{"compound": "Ag3 In4", "space_group": "Amm2, no. 38", "system": "cadmium incorporated on the indium sublattice (Cd_In) (11-fold site), 25% Cd doping", "method": "PBEsol", "electronic density of states near the Fermi level (within about 0.4 eV) [states/eV per atom]": 0.321}